Computed values

Within r2SCAN meta-GGA, GaAlB2N4 [Amm2] (ε_biax = -1.5% in the (001) plane) is found to have an average volume per atom of 8.1 Å³ per atom.

TiGeO4 [P-421m] was studied in BLYP, where its average volume per atom equals 10.5 Å³ per atom.

Mg2CdZnS4 [Cm] was studied in HSE06 hybrid DFT, where its average volume per atom equals 22.7 Å³ per atom.

PdSi2 [Fm-3m] was studied in DFT-LDA, where its average volume per atom equals 15.7 Å³ per atom.